First-principles data

formula, space group, system, theory, result
cubic antiperovskite Ca3SbN, -, "+2% [110] uniaxial strain, lateral dimensions fixed", PBEsol, lowest optical phonon at the zone centre (negative if imaginary) 96.69 cm⁻¹
BiNbTe4, Imma, -1% biaxial strain in the (010) plane, r²SCAN, volume 34.4 Å³ per atom